Computed values

At the PET-OMat-S (machine-learned potential) level, Co7Pd4Ni3 [P3m1] shows an energy of formation of 0.1 eV per atom.